Calculated properties

PBE run on monoclinic Ge3SiO8 (C2, no. 5), (010) biaxial strain, ε = +1.6% (remark: without LO-TO splitting) finished: highest zone-center phonon frequency = 1032 cm-1
LDA run on HgGaSSe, sheet, +1% biaxial strain in its plane finished: density of states within about 0.2 eV of the Fermi level = 0.344 states/eV per atom, energy relative to the unstrained cell = 1.503 meV/atom, mean in-plane stress, positive in tension = 0.943 N/m
MACE-MPA-0 (machine-learned potential) run on rhombohedral Ta2MoCo9 (R3m, no. 160), (0001) biaxial strain, ε = -0.8% finished: energy relative to the unstrained cell = 2.303 meV/atom, mean in-plane stress, positive in tension = -3.910 GPa
PET-OMat-S (machine-learned potential) run on tetragonal Fe5Co3Pt2 (P4/mmm, no. 123) finished: lowest optical phonon at the zone centre (negative if imaginary) = 50.05 cm⁻¹
LAK run on Sn2GeSiO8 (C2/m) finished: formation energy = -2.11 eV/atom
PBE run on monoclinic Ge5Si3C4 (Pm, no. 6) finished: volume = 15.1 Å³/atom
PBEsol run on orthorhombic TiPdSi2 (Pmc21, no. 26), (100) biaxial strain, ε = -0.5% finished: longest distance from Pd to its first shell of neighbours = 2.737 Å, strain normal to the (100) plane = 0.629 %
PBEsol run on monoclinic Pd2CoNiO4 (C2/m, no. 12) (remark: doubtful: it includes the strain energy of another functional's geometry) finished: formation energy = -0.80 eV/atom
HSE06@PBE run on tetragonal RbGaF4 (I-4m2, no. 119) finished: theoretical band gap = 8.01 eV
PBE run on tetragonal DyBi2O4I (P4/mmm, no. 123) finished: largest spin moment on one atom = 4.823 μB
AM05 run on monoclinic Nb4AlN5 (C2/m, no. 12), (100) biaxial strain, ε = -2% finished: density of states within about 0.2 eV of the Fermi level = 0.333 states/eV per atom
PBEsol run on SnSi2Ge3 (P3m1), at 1 GPa finished: lattice constant a = 4.027 Å, lattice constant c = 9.911 Å, density = 4.685 g/cm³, mean distance to the nearest neighbour = 2.420 Å, shortest distance from Ge to its first shell of neighbours = 2.371 Å, longest distance from Ge to its first shell of neighbours = 2.625 Å
PBE run on orthorhombic TiMoO4F2 (Pmmm, no. 47), at 2 GPa finished: lattice constant a = 3.760 Å, lattice constant b = 3.998 Å, lattice constant c = 7.599 Å, density = 3.574 g/cm³, mean distance to the nearest neighbour = 1.887 Å, mean distance from the Ti site to its 6 nearest neighbours = 1.953 Å
r2SCAN run on hexagonal Ti3Co3Ge2Si (P-6, no. 174), uniaxial [1-100] strain of +3.6% finished: lattice constant a = 6.211 Å, lattice constant c = 3.700 Å, density = 6.781 g/cm³, mean distance to the nearest neighbour = 2.414 Å, shortest distance from Si to its first shell of neighbours = 2.301 Å, longest distance from Si to its first shell of neighbours = 2.582 Å
PBEsol run on rhombohedral In2Ga2As3Sb (R3m, no. 160), uniaxial [0001] strain of -1.5% finished: volume = 26.7 Å³/atom
PBE run on rhombohedral LiFe6SnGe3 (R3m, no. 160), ε_biax = -2.4% in the (0001) plane, all other strains zero finished: net magnetic moment = 0.94 μB/atom